Task: estimate the r2SCAN result for Zr4InAlN2 (P-6m2).
Answer: plasma frequency 3.62 eV, rms electron group velocity at EF 4.92 ×10⁵ m/s, bulk resistivity × electron mean free path 19.7 ×10⁻¹⁶ Ω m², minimum plasma frequency 2.60 eV, maximum plasma frequency 4.03 eV and ρ × λ (best axis) 16.5 ×10⁻¹⁶ Ω m²

Q: What does r2SCAN give for CaCu2GaAl (Imm2)?
A: The plasma frequency is 6.61 eV, the rms electron group velocity at EF is 8.09 ×10⁵ m/s, the bulk resistivity × electron mean free path is 9.43 ×10⁻¹⁶ Ω m², the minimum plasma frequency is 5.99 eV, the maximum plasma frequency is 7.27 eV and the ρ × λ (best axis) is 8.04 ×10⁻¹⁶ Ω m².

Q: What does r2SCAN give for TaMnFe4 (F-43m)?
A: The plasma frequency is 3.36 eV, the rms electron group velocity at EF is 3.47 ×10⁵ m/s, the bulk resistivity × electron mean free path is 16.9 ×10⁻¹⁶ Ω m² and the transport spin polarization is 23 %.

Q: What does r2SCAN give for SrIn3Sn (Cmcm)?
A: The plasma frequency is 4.95 eV, the rms electron group velocity at EF is 9.72 ×10⁵ m/s, the bulk resistivity × electron mean free path is 21.3 ×10⁻¹⁶ Ω m², the minimum plasma frequency is 2.41 eV, the maximum plasma frequency is 5.93 eV and the ρ × λ (best axis) is 16.1 ×10⁻¹⁶ Ω m².